Q: What does HSE06-D3(BJ) on r²SCAN+rVV10 geometries give for a parallel bilayer of CdCl2 on GaSe in AbbA AbC stacking (stacking listed bottom to top, anions in uppercase, layers strained to a common in-plane lattice constant) (remark: not checked against measurements; sensitive to the layer spacing, which this method didn't relax)?
A: The stacking energy ΔE referenced to AbbA BcA is 79.96 meV per unit cell.

Task: estimate the optB86b-vdW result for HfSSe (Se-Hf-S from the top) on GaSe in the AbbA CaB stacking (stacking listed bottom to top, anions in uppercase, layers strained to a common in-plane lattice constant) (remark: not checked against measurements; sensitive to the choice of valence shells).
Answer: stacking energy ΔE referenced to AbbA BcA 13.30 meV per unit cell and d_int (distance between the layers' facing atomic planes) 3.165 Å

Q: What does r²SCAN+rVV10 give for a bilayer of ZrSSe (Se-Zr-S from the bottom) on GaSe with its upper layer shifted 5/12 of the cell's long diagonal from AbbA AbC stacking (notation read upward, anions as capital letters, coherently strained to a shared lattice, AbbA-BcA at 1/3) (remark: not checked against measurements)?
A: The stacking energy ΔE referenced to AbbA BcA is 9.68 meV per unit cell, the d_int (distance between the layers' facing atomic planes) is 3.261 Å and the dipole potential step (upper vacuum relative to lower vacuum) is -21.0 mV.